Computed values

Task: estimate the HISS result for interstitial Pt in beta-Si3N4 (P63/m) (net spin 1 μB at charge -1 and 0 μB at charge -2) (remark: one charge is never the lowest (negative U); such values missed their lab check).
Answer: PL band width W(0 K) for electron capture by the -1 state 0.61 eV and photoluminescence linewidth at 0 K for recombination of a valence-band hole with the defect in charge state -2 0.60 eV